Calculated properties

| Compound | Space group | Case | Method | Remark | Result | observed |
|---|---|---|---|---|---|---|
| orthorhombic Sn2PbCaO6 | Pmm2, No. 25 | - | HSE06 | - | calculated smallest direct gap 3.977 eV | - |
| trigonal Mn2NCl | P3m1, No. 156 | - | PBE | - | volume 13.3 Å³/atom | - |
| TaFeSe4 | - | sheet, +3.6% uniaxial strain along a shortest lattice vector | PBE | - | transverse strain in the plane -0.912 % | - |
| orthorhombic Pd2Ge | Pnma, No. 62 | - | PBEsol | - | formation energy -0.56 eV/atom | - |
| HfSnSSe3 | - | sheet | LDA | - | work function 6.23 eV | - |
| phase III nitrate of potash | - | - | LDA | - | mean electronic relative permittivity 2.173; long-wavelength refractive index (mean over directions) 1.474; birefringence (extraordinary less ordinary index) -0.204 | KNO3 (Pnma): refractive index = 1.335 (at 589 nm, lower of two listed indices); KNO3 (niter, Pnma): size of the birefringence = 0.172 (single crystal, at 589 nm) |
| rhombohedral Cu8Ag2TaY | R3m, No. 160 | -2% biaxial strain in the (0001) plane | PBE | - | volume 14.2 Å³/atom | - |
| wurtzite cadmium(II) selenide | - | +2% uniaxial strain along [0001] | PBEsol | - | energy relative to the unstrained cell 2.005 meV/atom; uniaxial stress, positive in tension 1.227 GPa | - |
| tetragonal FeMnVTi | P4mm, No. 99 | at 5 GPa | WC | - | mean Fermi velocity 3.686 10⁵ m/s | - |
| cubic europium dihydride (EuH2) | Fm-3m, No. 225 | - | PET-OMat-S (machine-learned potential) | without LO-TO splitting | highest zone-center phonon frequency 903 cm-1 | - |
| trigonal FeAgBaF6 | P-31c, No. 163 | - | r2SCAN | - | largest spin moment on one atom 4.290 μB | - |
| trigonal trimagnesium diarsenide | - | +2% biaxial strain in the (10-10) plane, other dimensions held | PBEsol | doubtful | mean electronic relative permittivity 11.62; long-wavelength refractive index (mean over directions) 3.409 | - |
| monoclinic Al3GaAs3Sb | Cm, No. 8 | +4.5% shear strain between [001] and [010] | PBE+D3(BJ) | - | hole mass (harmonic mean over directions) 0.188 m_e | - |
| mercury dichloride (HgCl2) | - | sheet, on the lattice of CdCl2 | PBE0@PBE | - | electron affinity 4.15 eV | - |
| tetragonal CuNaCl2 | P4/mmm, No. 123 | - | PBE | doubtful: the gap is so narrow that the bands may be inverted | mean electron effective mass 0.30 m_e | - |
| monoclinic Ti3ZrO8 | Cm, No. 8 | - | PBEsol | - | volume 12.1 Å³/atom | - |